Calculated properties

compound, functional, total energy change from the initial state [eV]
"Si: the Si(001) surface with 1 B, 1 Cl and 3 H added, and 1 Si removed, structure 5e988c", r²SCAN, -0.36